Simulation summary

Calculations on gaseous pyrrolidine with binary-encounter-Bethe (BEB) theory on G0W0 levels//ωB97X-D3(BJ) (remark: not checked against measurements) yield a σ_ion (total, electron impact, 70 eV) of 13.7 Å², a σ_ion (total, electron impact, 100 eV) of 13.3 Å², a σ_ion (total, electron impact, 200 eV) of 10.6 Å², a σ_ion (total, electron impact, 500 eV) of 6.18 Å² and a σ_ion (total, electron impact, 1000 eV) of 3.74 Å².
Calculations on gaseous GaMe3(AsH3) (name: (arsine)trimethylgallium) with binary-encounter-Bethe (BEB) theory on G0W0 levels//ωB97X-D3(BJ) (remark: not checked against measurements) yield a σ_ion (total, electron impact, 70 eV) of 18.9 Å², a σ_ion (total, electron impact, 100 eV) of 18.0 Å², a σ_ion (total, electron impact, 200 eV) of 14.1 Å², a σ_ion (total, electron impact, 500 eV) of 8.31 Å² and a σ_ion (total, electron impact, 1000 eV) of 5.10 Å².
Calculations on gaseous MgPh2 (name: diphenylmagnesium) with binary-encounter-Bethe (BEB) theory on Hartree-Fock orbitals with an ωB97M-V threshold (remark: not checked against measurements) yield a σ_ion (total, electron impact, 70 eV) of 29.0 Å², a σ_ion (total, electron impact, 100 eV) of 27.8 Å², a σ_ion (total, electron impact, 200 eV) of 21.6 Å², a σ_ion (total, electron impact, 500 eV) of 12.5 Å² and a σ_ion (total, electron impact, 1000 eV) of 7.55 Å².
Calculations on gaseous GaMe2(StBu) (name: (tert-butanethiolato)dimethylgallium) with binary-encounter-Bethe (BEB) theory on G0W0 levels//ωB97X-D3(BJ) (remark: not checked against measurements) yield a σ_ion (total, electron impact, 70 eV) of 25.7 Å², a σ_ion (total, electron impact, 100 eV) of 24.7 Å², a σ_ion (total, electron impact, 200 eV) of 19.4 Å², a σ_ion (total, electron impact, 500 eV) of 11.4 Å² and a σ_ion (total, electron impact, 1000 eV) of 6.99 Å².
With binary-encounter-Bethe (BEB) theory on G0W0 levels//ωB97X-D3(BJ), we obtain for gaseous GeH2Et (name: ethyldihydridogermanium) (remark: not checked against measurements) a σ_ion (total, electron impact, 70 eV) of 10.8 Å², a σ_ion (total, electron impact, 100 eV) of 10.2 Å², a σ_ion (total, electron impact, 200 eV) of 7.67 Å², a σ_ion (total, electron impact, 500 eV) of 4.33 Å² and a σ_ion (total, electron impact, 1000 eV) of 2.58 Å².
Calculations on gaseous SbH(NHMe)2 (name: hydridobis(methylamido)antimony) with binary-encounter-Bethe (BEB) theory on G0W0 levels//ωB97X-D3(BJ) (remark: not checked against measurements) yield a σ_ion (total, electron impact, 70 eV) of 16.9 Å², a σ_ion (total, electron impact, 100 eV) of 16.1 Å², a σ_ion (total, electron impact, 200 eV) of 12.5 Å², a σ_ion (total, electron impact, 500 eV) of 7.18 Å² and a σ_ion (total, electron impact, 1000 eV) of 4.31 Å².
Calculations on gaseous SnMe3(iPr) (name: isopropyltrimethyltin) with binary-encounter-Bethe (BEB) theory on G0W0 levels//ωB97X-D3(BJ) (remark: not checked against measurements) yield a σ_ion (total, electron impact, 70 eV) of 23.4 Å², a σ_ion (total, electron impact, 100 eV) of 22.3 Å², a σ_ion (total, electron impact, 200 eV) of 17.1 Å², a σ_ion (total, electron impact, 500 eV) of 9.80 Å² and a σ_ion (total, electron impact, 1000 eV) of 5.87 Å².
Calculations on gaseous PHCl (name: chlorohydridophosphorus) with binary-encounter-Bethe (BEB) theory on G0W0 levels//ωB97X-D3(BJ) (remark: not checked against measurements) yield a σ_ion (total, electron impact, 70 eV) of 7.59 Å², a σ_ion (total, electron impact, 100 eV) of 7.11 Å², a σ_ion (total, electron impact, 200 eV) of 5.31 Å², a σ_ion (total, electron impact, 500 eV) of 2.97 Å² and a σ_ion (total, electron impact, 1000 eV) of 1.76 Å².
With binary-encounter-Bethe (BEB) theory on G0W0 levels//ωB97X-D3(BJ), we obtain for gaseous SbMe2(OSiMe3) (name: dimethyl(trimethylsiloxo)antimony) (remark: not checked against measurements) a σ_ion (total, electron impact, 70 eV) of 26.0 Å², a σ_ion (total, electron impact, 100 eV) of 24.9 Å², a σ_ion (total, electron impact, 200 eV) of 19.3 Å², a σ_ion (total, electron impact, 500 eV) of 11.1 Å² and a σ_ion (total, electron impact, 1000 eV) of 6.66 Å².
Calculations on gaseous BCl2(NiPr2) (name: dichloro(diisopropylamino)borane) with binary-encounter-Bethe (BEB) theory on Hartree-Fock orbitals with an ωB97M-V threshold (remark: not checked against measurements) yield a σ_ion (total, electron impact, 70 eV) of 24.8 Å², a σ_ion (total, electron impact, 100 eV) of 24.2 Å², a σ_ion (total, electron impact, 200 eV) of 19.2 Å², a σ_ion (total, electron impact, 500 eV) of 11.2 Å² and a σ_ion (total, electron impact, 1000 eV) of 6.80 Å².
With binary-encounter-Bethe (BEB) theory on Hartree-Fock orbitals with an ωB97M-V threshold, we obtain for gaseous TeCl(NiPr2) (name: chloro(diisopropylamido)tellurium) (remark: not checked against measurements) a σ_ion (total, electron impact, 70 eV) of 25.5 Å², a σ_ion (total, electron impact, 100 eV) of 24.5 Å², a σ_ion (total, electron impact, 200 eV) of 19.2 Å², a σ_ion (total, electron impact, 500 eV) of 11.1 Å² and a σ_ion (total, electron impact, 1000 eV) of 6.68 Å².
With binary-encounter-Bethe (BEB) theory on G0W0 levels//ωB97X-D3(BJ), we obtain for gaseous CHClBrI (name: bromochloroiodomethane) (remark: not checked against measurements) a σ_ion (total, electron impact, 70 eV) of 15.2 Å², a σ_ion (total, electron impact, 100 eV) of 14.2 Å², a σ_ion (total, electron impact, 200 eV) of 10.6 Å², a σ_ion (total, electron impact, 500 eV) of 5.95 Å² and a σ_ion (total, electron impact, 1000 eV) of 3.54 Å².
Calculations on gaseous IrCl2 (name: iridium dichloride) with binary-encounter-Bethe (BEB) theory on G0W0 levels//ωB97X-D3(BJ) (remark: not checked against measurements) yield a σ_ion (total, electron impact, 70 eV) of 12.7 Å², a σ_ion (total, electron impact, 100 eV) of 12.2 Å², a σ_ion (total, electron impact, 200 eV) of 9.61 Å², a σ_ion (total, electron impact, 500 eV) of 5.61 Å² and a σ_ion (total, electron impact, 1000 eV) of 3.39 Å².
Calculations on gaseous W(PF3)3 (name: tris(trifluorophosphine)tungsten) with binary-encounter-Bethe (BEB) theory on G0W0 levels//ωB97X-D3(BJ) (remark: not checked against measurements) yield a σ_ion (total, electron impact, 70 eV) of 23.7 Å², a σ_ion (total, electron impact, 100 eV) of 24.5 Å², a σ_ion (total, electron impact, 200 eV) of 21.4 Å², a σ_ion (total, electron impact, 500 eV) of 13.7 Å² and a σ_ion (total, electron impact, 1000 eV) of 8.59 Å².